Simulation summary

- bare Ru(10-10), full inhibitor layer of aniline (bound by aniline → C6H6N* + ½ H2), 0.92 nm² cell, 3.3 molecules per nm²: r2SCAN+rVV10 (remark: this form may be reached only by further steps) mean N–Ru bond distance between adsorbate and surface 2.07 angstrom, mean C–Ru bond distance between adsorbate and surface 2.23 angstrom, mean Q_Bader of a molecule's largest adsorbed fragment -0.72 e, Δμz of the cell relative to the uninhibited surface, with z along the outward normal and positive meaning positive end outward 0.71 e Å